First-principles data

- Al₂O₃ film on the As-terminated In₀.₅Ga₀.₅As(001) substrate, Al atom (bonded to 5 O at 1.84 to 2.21 Å and 1 As at 2.59 Å; bonded to the added O; 1.3 Å into the amorphous Al2O3 from the interface) at an As dangling bond (backed by one Al, one Ga and one In) with added OH (charge -2; 0.1 Å into the In0.5Ga0.5As from the interface) in a stack: HSE06 (remark: one small model of the interface; the alloy is an ordered stand-in; the passivant doesn't stay bonded at the defect; the defect has rebonded away from its first site) Al IAO charge (ground state) 1.09 e